Calculated properties

MgYAu₂ (P6₃/mmc), (10-10) slab, 12.0 Å film by DFT (r2SCAN) → average nearest-neighbor distance 2.781 angstrom, slab thickness between the outermost nuclei 10.46 angstrom, shortest interatomic contact 2.703 angstrom
CdHg₂Te₃ (F222), (110) slab, 7.5 Å film by DFT (PBEsol) → E_surf 0.2 J m-2
Ta₂Nb₄CN₅ (C2/m) by DFT (r2SCAN) → average DOS within approximately ±0.4 eV of the Fermi level 0.275 states/eV per atom
CoPt₃Cu₄ (P-1) by HISS → computed electronic band gap 0.0 eV
Ti₂CrZn (P4/mmm), Mo dopant on a Ti site, 1 in 16 by hybrid DFT (HSE06) → average DOS within approximately ±0.4 eV of the Fermi level 0.604 states/eV per atom
Pt₅PdGe₂Si (Cm), neutral Pt vacancy (site 2 of 3), 27-atom cell by DFT (PBEsol) → average DOS within approximately ±0.4 eV of the Fermi level 0.244 states/eV per atom
MgNiN (P4/mmm), (110) slab, 13.2 Å film by DFT (PBEsol) → WF 4.1 eV
SrMgAlSn2 (I-4m2), neutral Sn interstitial, 45-atom cell by DFT (r2SCAN) → maximum atomic displacement in the host lattice 1.427 angstrom
LiAlSe₂ (Pna2₁), (010) slab, 12.4 Å film by MGGAC → valence band maximum below the vacuum level 6.8 eV
LiBa₃Ru₂O₉ (P-3m1) by r2SCAN+rVV10 → average DOS within approximately ±0.4 eV of the Fermi level 0.613 states/eV per atom
Zn₂NI (Pnma), (100) slab, 9.5 Å film by DFT-LDA (remark: doubtful: it includes the strain energy of another functional's geometry) → E_surf 0.7 J m-2
Ta₂PdSe₆ (C2/m), P dopant on a Se site (site 2 of 3), 1 in 18 by r2SCAN+rVV10 → average DOS within approximately ±0.4 eV of the Fermi level 0.219 states/eV per atom